According to PBEsol ΔSCF on r²SCAN+rVV10 geometries, a surface Si atom (bonded to 3 Si, and to Cl of the adsorbate; 1.6 Å below the adsorbate-free surface's top heavy atom) beside reacted BCl3 (split into BCl2HO (with OH from the slab, with no bond to the surface) and Cl (on Si)) on Si(100)-2×1 surface saturated with H–Si–Si–OH dimers, all oriented the same way within a row (coverage 0.85 per nm²) (remark: its lab check passed, but had no case like this; other products may be lower) has a Si 2p3/2 core-electron binding energy (CEBE) from the adsorbate-free substrate's vacuum level on a scale anchored to one measured line of 104.68 eV and a Si 2p3/2 core-level shift with respect to the substrate line of 0.97 eV.
At the ωB97M-V/SMD//B3LYP-D4 level, F⁻-induced Si–N bond scission in Si(NH2)2F-NHSiH3 (a cluster representing silicon nitride) in water (no further explicit waters, etchant at 1 mol/L, associative path) (remark: this method missed its lab check; with so few waters the separated reactants lie too high, so the etchant seems too reactive) shows a Gibbs free energy of the reactant complex relative to the separated reactants at 25 °C of -3.4 kJ/mol, a ΔG of TS1 for Si-F bond formation at 25 °C with respect to the separate reactants of 12.2 kJ/mol, a ΔG of the adduct intermediate with respect to the separate reactants at 25 °C of -56.9 kJ/mol, a G(TS2) − G(separated reactants) for the Si–N bond-breaking step at 25 °C of 70.0 kJ/mol and a free energy of the product complex with respect to the isolated reactants at 25 °C of 41.1 kJ/mol.
At the HSE06-D3(BJ)//r²SCAN+rVV10 level, the etch step *Mg + *OH + HCl(g) → *Mg-Cl + H2O(g) (HCl turning OH into H2O) on hydroxylated MgO(111), with 13.1 bridging OH per nm² (0.91 nm² cell) (remark: not checked against measurements; a barrierless path may exist; a higher saddle may lie on the way; the saddle covers only a later part of the step; the saddle may be that of another motion) shows an activation energy relative to the start of the reaction path of 0.85 eV, a barrier height relative to the separated reactants of -0.34 eV and an overall barrier height (greatest energy of any state above any preceding one, desorption steps included) of 0.85 eV.
According to rev-vdW-DF2 on r²SCAN+rVV10 geometries, the reaction P-O + H2 → P-H + H-O of one molecule with one P-O bond in glassy phosphosilicate network of composition Si32P4O74 with 0.125 P atoms per Si (at one 1.58 Å bond picked for a low transition state, with the attacked P bonded to 4 O, and the leaving O to 1 P and 1 Si at an angle of 143° to the bond) (remark: barely checked against measurements; the glass is a bond-switching model; probably about 0.2 eV too low, to judge by coupled cluster on molecules; the highest of 2 saddles; the H passes by way of another atom; a higher saddle may lie on the way) has a ΔE‡ (relative to the separated gas molecule and glass) of 2.03 eV and an energy barrier relative to the most stable pre-reaction complex at the bond of 2.03 eV.
At the transition-state theory on optB88-vdW//r²SCAN+rVV10 level, tetrakis(ethylmethylamido)hafnium adsorbed on a full inhibitor layer of acetylacetone (enol) (bound by Hacac → C5H7O2* + ½ H2; 2.7 per nm²), less one molecule per cell, on clean (111) facet of Cu (1.48 nm² cell) (remark: not checked against measurements; with estimated vibrations) shows an Arrhenius activation energy for molecular desorption (250 °C) of 1.32 eV, a log10[k_des,mol (s⁻¹)] at 150 °C of 4.7, a log10[k_des,mol (s⁻¹)] at 250 °C of 7.7 and a log10[k_des,mol (s⁻¹)] at 350 °C of 9.8.
At the rev-vdW-DF2 on r²SCAN+rVV10 geometries level, one H2 molecule in sp²-hybridized amorphous BN (at one cell's lowest site, centred 2.88 Å from the nearest atom of the undisturbed glass, closest contact H to N 2.68 Å) (remark: not checked against measurements; the glass is a bond-switching model; for the intact gas, which may also react with the glass) shows a binding energy of the dissolved species in the host (free gas as zero, negative if bound) of -0.13 eV.
At the r2SCAN level, an O atom (neighbours Ga at 1.88 Å (which has 4 O), Ga at 1.98 Å (4 O), Zn at 2.03 Å (4 O); 2.73 Å from the defect) at interstitial H (charge -1; as H on metal; nearest metals Ga at 1.6 Å, Zn at 2.0 Å, Ga at 2.6 Å, Ga at 2.9 Å and Ga at 3.0 Å) in amorphous 1:3:2 indium-gallium-zinc oxide (remark: not checked against measurements; a learned potential made the glass; usually not the lowest form at this charge; without the cell's charged background, about 0.2 eV higher per unit of positive charge; with the core hole its sign may differ) shows an initial-state O 1s core-level binding energy shift relative to the O average in the defect-free film of 0.12 eV and an O 1s binding energy shift without final-state effects, relative to the same atom in the absence of the defect of -0.45 eV.
According to r²SCAN+rVV10, wurtzite Al0.67Sc0.33N with Si on 2.08% of the cation sites and C on 2.08% of the anion sites (stress-free, one quasi-random Al31Sc16SiCN47 cell) (remark: not checked against measurements) has an a-axis lattice parameter of 3.264 Å and a unit-cell edge c of 4.984 Å.
According to transition-state theory on optB88-vdW//r²SCAN+rVV10, pentakis(dimethylamido)tantalum adsorbed on a full inhibitor layer of (dimethylamino)trimethylsilane (bound by SiMe3(NMe2) → SiC5H14N* + ½ H2; 2.0 per nm²) on clean (110) facet of W (1.48 nm² cell) (remark: not checked against measurements; with estimated vibrations) has a log10[k_des,mol (s⁻¹)] at 150 °C of 10.8 and a log10[k_des,mol (s⁻¹)] at 250 °C of 12.5.
At the HSE06 on r²SCAN geometries level, an O atom (bonded to 1 In and 2 Ga; 3.95 Å from the defect) at an O vacancy holding two H (charge 0; as two H on metals; the missing O was bonded to 1 In, 1 Ga and 1 Zn; nearest metals Ga at 1.9 Å, Zn at 2.3 Å, In at 2.5 Å, Ga at 2.8 Å and Ga at 3.1 Å) in amorphous form of InGaZnO4 (remark: such values missed their lab check; a learned potential made the glass; includes a lasting rearrangement of the glass) shows an oxygen-17 quadrupolar coupling C_Q of 4.40 MHz.
According to r²SCAN+rVV10, HfO2 in the orthorhombic Pbcn structure with 3.12% Co on the cation sublattice and 1.56% charge-compensating vacancies on the O sublattice (stress-free, one quasi-random Hf31CoO63 cell) (remark: not checked against measurements) has a smallest pseudocubic lattice constant of 4.904 Å, an intermediate-length cell edge in the pseudocubic setting of 5.203 Å and a longest pseudocubic lattice constant of 5.699 Å.
According to G0W0 from r²SCAN + r²SCAN relaxation energies, Sn on the Y site (Sn_Y) in YAG garnet (remark: the host's gap may be too narrow; not converged with the cell's size; not checked against measurements) has a charge-state transition level (+1/−1) referenced to the VBM of 4.30 eV.